First-principles data

formula, symmetry, case, theory, remark, density of electronic states g(E) within roughly 0.2 eV on either side of the Fermi level [states/eV per atom]
NiAl₂, #12, "(100) slab, 19.2 Å film", r2SCAN, doubtful, 0.449